DD-PBE0 on HSE06 geometries predicts that W on Hf's site next to a vacancy of Hf in monoclinic HfO2 (space group P21/c) (charge -3, spin 1/2, about C1 symmetry, nucleus: W with 7 O at 1.81 to 2.31 Å, part of the defect and with the most spin) (remark: transition-metal guests' couplings missed their lab check; the orbital term is left out, and may be large; the isotropic part lacks core polarization) has a b(¹⁸³W) (hyperfine tensor with A∥ = a + 2b) of -33.5 MHz.